Computed values

1. SrAlIrO6 (P312): DFT-r2SCAN strontium 4d density of states at the Fermi energy per eV per strontium atom 0.033, aluminum 3p density of states at the Fermi energy per eV per aluminum atom 0.020, iridium 5d density of states at the Fermi energy per eV per iridium atom 0.86, oxygen 2p density of states at the Fermi energy per eV per oxygen atom 0.24